Simulation summary

We ran r2SCAN on NaBa<sub>2</sub>O (No. 67) (r2SCAN structure, axes a < c < b) (remark: without dispersion, so weakly bound layers or chains may lie too far apart) and found that its Sharvin conductance per unit area through the (111) plane is 0.189 ×10¹⁵ S/m².

We ran LAK on r2SCAN geometries on an In atom (bonded to 5 O; 2.64 Å from the defect) at interstitial H (charge +1; as a hydroxyl; nearest metals Zn at 2.4 Å, Zn at 2.4 Å, In at 2.6 Å, Zn at 2.8 Å and Zn at 2.9 Å) in amorphous In-Ga-Zn oxide (In:Ga:Zn = 3:1:1) (remark: such values missed their lab check, which had only other elements; a learned potential made the glass) and found that its ¹¹⁵In quadrupolar coupling constant C_Q is -148 MHz.

We ran RPBE//rev-vdW-DF2 on MoO2Br2 adsorbed on Mo(110) precovered with 10.7 O per nm² (1.12 nm² cell) (remark: the same calculation in rev-vdW-DF2 missed its lab check on clean surfaces; the layer rearranges into a higher form than its reference, and a lower one may exist; it may split as it lands; the layer has a lower arrangement that the search missed) and found that its E<sub>ads</sub> (negative if bound) is -0.83 eV and its E<sub>ads</sub> − E<sub>ads</sub>(clean surface), positive if weaker is 2.47 eV.

We ran rev-vdW-DF2//r2SCAN+rVV10 on InMe3 adsorbed on Ge(100)-(2×1), with one Cl on each dimer atom (coverage 0.78 per nm², reacted: split into InC2H6Cl (with Cl from the surface, unbound) and CH3 (on Ge), 1 In-C bond opened) (remark: not checked against measurements; other products may be lower) and found that its adsorption energy of the reacted state relative to the gas-phase molecule (negative if exothermic) is -1.68 eV.

When the gas-phase dissociative electron attachment e⁻ + SiHF2 → SiHF⁻ + F is calculated with r2SCAN-D4//ωB97X-D3(BJ) (remark: not checked against measurements), the E<sub>th</sub> (thermochemical, 0 K) is 4.53 eV.

We ran PBEsol ΔSCF on r2SCAN+rVV10 geometries on a surface Ta atom (bonded to 5 N, and to Cl of the adsorbate; 0.5 Å below the adsorbate-free surface's top heavy atom) beside reacted SiMe3Cl (split into C3H9Si (on Ta) and Cl (on Ta)) on bare cubic TaN(100), distorted (coverage 0.65 per nm²) (remark: its lab check passed, but had no case like this; the thin slab distorts; the surface is metastable, as it has a lower form; the slab is probably too thin, so it may be 0.4 eV off; other products may be lower) and found that its Ta 4f7/2 binding energy shift relative to the substrate peak is -0.04 eV.

We ran HSE06 on an O vacancy in amorphous In-Ga-Zn oxide (In:Ga:Zn = 2:1:3) (162-atom sample no. 4, Fermi level at the conduction band minimum, against ½O2) (remark: a learned potential made the glass; not checked against measurements) and found that its lowest defect formation energy over all sites, charge state 0 is 2.45 eV.

We ran PBE0-D3(BJ)//ωB97X-D3(BJ) on the gas-phase ion-pair formation e⁻ + CClBr → CBr⁺ + Cl⁻ + e⁻ (remark: not checked against measurements) and found that its E<sub>th</sub> (thermochemical, 0 K) is 8.82 eV.

When the reaction Ir(CH<sub>2</sub>CHCH<sub>2</sub>)<sub>3</sub>* + O* → Ir(CH<sub>2</sub>CHCH<sub>2</sub>)<sub>2</sub>(CH<sub>2</sub>CHCH)* + OH* on the Ir(211) surface is calculated with rev-vdW-DF2 (remark: this method puts whole depositions too far uphill), the reaction energy relative to isolated adsorbed species, without coadsorbate interactions is -0.52 eV.

When the reaction GaI* + F* + HI(g) → GaI2* + HF(g) at a top Ga atom (originally bonded to 5 F) on GaF<sub>3</sub>(01-12) surface at its five-coordinated site (2.01 nm² cell) is calculated with rev-vdW-DF2//r2SCAN+rVV10 (remark: not checked against measurements; a state may be metastable), the reaction energy of the ligand's uptake is 0.07 eV.

We ran r2SCAN-D4//ωB97X-D3(BJ) on the reaction MnOF<sub>2</sub>(g) → MnOF(g) + F(g) (remark: not checked against measurements) and found that its D_0 is 4.78 eV.

We ran r2SCAN+rVV10 on monoclinic Hf<sub>0.5</sub>Zr<sub>0.5</sub>O<sub>2</sub> (P21/c) with uncompensated O vacancies on 3.12% of O sites (clamped to the polar phase's (001) plane at 0% biaxial strain, in its own lowest orientation, one quasi-random Hf16Zr16O62 cell) and found that its density is 8.037 g/cm³ and its effective polar phonon frequency is 352 cm⁻¹.

When RuO4 adsorbed on a full inhibitor layer of HCOOH (bound by HCOOH → CHO2* + ½ H2; 7.6 per nm²), less one molecule per cell, on Ru (0001), bare (1.57 nm² cell, gas at 10 Pa) is calculated with transition-state theory on optB88-vdW//r2SCAN+rVV10 (remark: not checked against measurements; the inhibitors move aside, over an unknown barrier; with estimated vibrations), the log10 θ<sub>eq</sub> of the intact molecule at 250 °C, neglecting reactions is 0.0.

When a surface Al atom (bonded to 2 F and 2 O, and to Cl of the adsorbate; 0.1 Å below the adsorbate-free surface's top heavy atom) beside intact adsorbed BCl3 on amorphous Al<sub>2</sub>O<sub>3</sub> surface with F at an areal density of 7.2 atoms/nm² (coverage 0.90 per nm²) is calculated with r2SCAN ΔSCF on r2SCAN+rVV10 geometries (remark: its lab check passed, but had no case like this; one small patch, and a learned potential made the glass; the surface is metastable, as it has a lower form; partly dissociated, with a bond stretched by over 18%; at best metastable, as a reacted form is lower; a bond of the surface opens), the Al 2p3/2 binding energy shift relative to the substrate peak is 0.14 eV, the initial-state contribution to the Al 2p3/2 core-level shift relative to the substrate peak is -0.33 eV and the Al 2p3/2 core-level shift from the substrate line (final-state part only) is 0.47 eV.

When Li adatom on a free-standing 1H-NbS<sub>2</sub> monolayer with a V_S2 column vacancy (top and bottom S of the same column missing) (at the transition state for passing through) is calculated with rev-vdW-DF2, the distance of the atom from the monolayer mid-plane is 0.71 Å, the electrons lost by Li according to Bader charge analysis is 0.86 e, the Hirshfeld-partitioned spin magnetization on Li is 0.00 μ_B, the total magnetisation is 0 μ_B, the closest Li–S distance is 2.37 Å and the closest Li–Nb distance is 2.84 Å.

When N<sub>2</sub>O adsorbate on a bare β-Si<sub>3</sub>N<sub>4</sub>(0001) slab (coverage 0.67 per nm², intact) is calculated with r2SCAN+rVV10 (remark: the surface is metastable, as it has a lower form), the adsorbate net charge from Bader analysis is -1.03 e and the VL shift upon adsorption is 0.09 eV.

When the gas-phase oxygen transfer MoO2I2 + CO → MoOI2 + CO2 is calculated with PBE0-D3(BJ) on a saddle from the learned potential OrbMol-v2 (remark: not checked against measurements; DFT didn't confirm this saddle), the transition-state electronic energy relative to the separated reactants (triplet path) is 219.4 kJ/mol.

We ran HSE06 on r2SCAN geometries on an H atom (of a hydroxyl; nearest O at 0.990 and 1.62 Å; its O has Zn at 1.98 Å (which has 4 O), In at 2.32 Å (6 O), In at 2.37 Å (7 O)) at interstitial H (charge -1; as a hydroxyl; nearest metals In at 2.6 Å, Zn at 2.6 Å, Ga at 2.7 Å, In at 2.7 Å and In at 2.7 Å) in am-InGaZnO<sub>4</sub> (remark: such values missed their lab check, which had only other elements; a learned potential made the glass; metals trap two of the electrons, and in HSE06 such forms are almost never as stable as charge +1) and found that its ²H quadrupole coupling constant C_Q is 0.210 MHz and its asymmetry parameter η of the electric field gradient tensor is 0.04.

We ran PBE0-D3(BJ)//ωB97X-D3(BJ) on the reaction InH<sub>3</sub>(AsH<sub>3</sub>)(g) → InH<sub>2</sub>(AsH<sub>3</sub>)(g) + H(g) (remark: not checked against measurements) and found that its D_0 is 2.96 eV.

We ran CCSD(T)//ωB97X-D3(BJ) on the gas-phase dissociative ionization e⁻ + SiH2(tBu) → SiH2 + tBu⁺ + 2 e⁻ (remark: not checked against measurements) and found that its E<sub>th</sub> (thermochemical, 0 K) is 9.17 eV.

When the point defect Cr<sub>Si</sub> in quartz (SiO<sub>2</sub>) (No. 154) is calculated with r2SCAN with HSE06 band edges (remark: the carriers may be the host's own; a charge may not be stable; this method missed its lab check), the q<sub>max</sub> (stable charge states) is 2 e.

We ran scalar-relativistic MP2 on an isolated neutral Sr–Tl atom pair (lowest electronic state found, head-on collision, by centre-of-mass energy) (remark: not checked against measurements) and found that its r<sub>min</sub> at 300 eV is 0.981 Å, its r<sub>min</sub> at 1000 eV is 0.729 Å and its r<sub>min</sub> at 3000 eV is 0.529 Å.

When one Mg adatom on free-standing monolayer h-BN with a four-atom hole (one N and its three neighbours) whose 6 rim atoms are replaced by O is calculated with r2SCAN+rVV10 (remark: this method missed its lab check), the binding energy at the most stable site, relative to the free atom (positive = bound) is 0.21 eV, the most favourable site energy per Mg atom relative to bulk Mg is 1.60 eV and the energy change from an adatom on the pristine sheet to the most stable site is -0.07 eV.

We ran r2SCAN with semicore states on an O atom (bonded to 4 In at 2.13 to 2.19 Å) in indium gallium oxide (amorphous, 3 In per 1 Ga) (defect-free, quenched sample 3) (remark: such values missed their lab check; a learned potential made the glass) and found that its ¹⁷O C_Q is -1.43 MHz.